First-principles data

Within DFT (r2SCAN), MnZnCa3O6 (R-3c, rhombohedral) is found to have a density of 4.41 g/cm³, an energy above competing phases of -1 meV/atom and a cohesive energy of 5.22 eV/atom.
Within DFT (r2SCAN), Zr2Sc2C3 (C2/m, monoclinic) is found to have a formation energy of -0.80 eV per atom.
Within r2SCAN+rVV10, Cd3Cs2S4(100) (Pnma, orthorhombic) is found to have a surface energy of 0.37 J/m².
Within DFT (r2SCAN), TaTiP2 (R-3m, rhombohedral) is found to have a shear modulus of 68 GPa and a Young's modulus of 176 GPa.